Calculated properties

- C, sheet, two layers, parallel, C over C: rev-vdW-DF2 (remark: doubtful) work function Φ 4.42 eV
- HfSeTe, sheet, two layers, turned 180°, Te over Hf: optB88-vdW (remark: doubtful) work function Φ 5.08 eV
- tantalum disulfide (TaS2), atomically thin sheet, two monolayers stacked with a 180° twist, sulfur above sulfur: optB88-vdW work function Φ 6.10 eV
- niobium diselenide (NbSe2), atomically thin sheet: PBE+D3(BJ) work function Φ 5.51 eV
- MoSTe, atomically thin sheet, two monolayers stacked with a 180° twist, tellurium above molybdenum: PBE+D3(BJ) (remark: doubtful) work function Φ 5.89 eV
- niobium disulfide (NbS2), atomically thin sheet, untwisted bilayer, S facing a hollow of the other layer: LDA work function Φ 6.32 eV